DFT results

According to optB88-vdW//rev-vdW-DF2, the reaction Si(CH3)2(OC(CH3)(CHC(CH3)(O)))* → Si(CH3)(OC(CH3)(CHC(CH3)(O)))* + CH3* on Mo(110) (remark: the same calculation in rev-vdW-DF2 missed its lab check) has an activation barrier from the adsorbed reactant of 0.50 eV.
At the rev-vdW-DF2 level, the reaction [CH3][N]1[Si]2[N]([CH3])[C]12[CH3]* → cyclo[C(CH3)(NCH3)N(CH3)Si]* on Ru(10-11) (remark: this method missed its lab check; a bond is so stretched that an adsorbate may be little more than its pieces; further bonds break past the saddle) shows an activation barrier from the adsorbed reactant of 0.29 eV.
At the optB88-vdW//rev-vdW-DF2 level, the reaction SiCl2OH* → SiClOH* + Cl* on Si-terminated hexagonal MoSi2(10-11) (remark: the same calculation in rev-vdW-DF2 missed its lab check) shows an activation barrier from the adsorbed reactant of 0.43 eV.
According to rev-vdW-DF2, the reaction Ta(NH)Br* → Ta(HBr)N* on N-terminated ε-TaN(10-11) (remark: this method missed its lab check) has an activation barrier from the adsorbed reactant of 2.72 eV.